We ran r²SCAN on Cu2Te2O5Br2 (P-4) and found that its sizes of spin moments (with spin-orbit coupling, Cu) is 0.62 μB. When CaCu₃Ga₂Sb₂O₁₂ (Pn3̄) is calculated with r²SCAN+U, the other spins edge below the valence band top is 0.39 eV and the other spins edge above the conduction band bottom is 0.08 eV. We ran r²SCAN on BaCu2Se2 (I4/mmm) and found that its gap slope with pressure is -19.1 meV/GPa, its calculated gap slope with log volume is 1.17 eV, its calculated least direct gap slope with log volume is 1.17 eV and its hydrostatic bulk modulus is 61.6 GPa. We ran r²SCAN+SOC on Sr3GeS4 (Pmmm) and found that its valence spin splitting is 0.00 meV, its valence spin splitting coefficient α is 0.00 eV Å, its conduction spin splitting is 0.00 meV and its conduction spin splitting coefficient α is 0.00 eV Å. When WO(P₂O₇) (P2₁/c) is calculated with r²SCAN, the volume is 14.7 Å³/atom. When Yb2Cu(SO4)2(TeO3)2 (P-1) is calculated with r²SCAN+U, the energy above hull is 0.0 meV/atom and the density is 5.33 g/cm³. We ran r²SCAN+rVV10 on KLiPaCl₆ (P3̄1c) and found that its site moments (Pa) is 0.93 μB. When MgTi₂Rh₅B₂ (P4/mbm) is calculated with r²SCAN, the electrons per atom (filled shells, Ti 3d) is 2.7, the band centre from the Fermi level (filled shells, Ti 3d) is -2.41 eV, the electrons per atom (filled shells, Rh 4d) is 8.3, the band centre from the Fermi level (filled shells, Rh 4d) is -3.45 eV, the electrons per atom (filled shells, B 2p) is 2.5 and the band centre from the Fermi level (filled shells, B 2p) is -4.90 eV. We ran r²SCAN+rVV10 on 2H-GdI₂ and found that its volume is 36.4 Å³/atom. We ran HSE on Na₂Ti(OH)₆ (R3̄) and found that its calculated least direct gap is 5.28 eV and its calculated band gap with spin-orbit coupling is 5.23 eV. When BaMnH₂Cl₈ (C2/m) is calculated with r²SCAN+U+rVV10, the electrons per atom (filled shells, Ba 5p) is 6.0, the band centre from the valence band top (filled shells, Ba 5p) is -11.57 eV, the electrons per atom (filled shells, Mn 3d) is 5.0, the band centre from the valence band top (filled shells, Mn 3d) is -4.05 eV, the electrons per atom (filled shells, H 1s) is 0.5 and the band centre from the valence band top (filled shells, H 1s) is -5.70 eV. When MgTe (P6₃/m) is calculated with HSE, the calculated least direct gap is 3.49 eV, the calculated band gap with spin-orbit coupling is 3.27 eV and the calculated least direct gap with spin-orbit coupling is 3.27 eV. As measured, MgTe (zincblende, F-43m) has a band gap of 3.4 eV (direct, low temperature). We ran r²SCAN on Ta2PdPt9 (P4/mmm) and found that its formation energy is -0.56 eV/atom. We ran r²SCAN on Sc₇Si₂Te₂ (Imm2) and found that its mean Bader charge (Sc) is 1.24 e, its mean Bader charge (Si) is -2.65 e and its mean Bader charge (Te) is -1.71 e. We ran r²SCAN+rVV10 on Mg₂InSb₂ (P3̄m1) and found that its resistivity times mean free path along worst axis is 29.5 ×10⁻¹⁶ Ω m². We ran r²SCAN+U shifted to the HSE06 gap on Cs2KCeCl6 (Fm-3m) and found that its onset of direct absorption at 10 per μm is 8.03 eV, its direct absorption at 589 nm is 0.00 per μm and its efficiency of an ideal solar cell 0.5 μm thick by direct absorption is 0.0 %.